compound  system  theory  remark  log10 per-bond rate (s⁻¹, equilibrated with 1 bar of gas, 25 °C)
amorphous Hf2Si2O5N2  reaction Hf-O + NH3 → Hf-NH2 + H-O of one molecule with one Hf-O bond, at one 2.03 Å bond picked as typical, with the attacked Hf bonded to 5 O and 1 N, and the leaving O to 1 Si and 2 Hf at angles of 84° and 131° to the bond  transition-state theory on r2SCAN+rVV10  not checked against measurements; a learned potential made the glass; other bonds change too; may be several orders of magnitude too high; the search is unsure in glasses with a metal; the attacked bond doesn't fully break; no tunnelling or back reaction  -27.6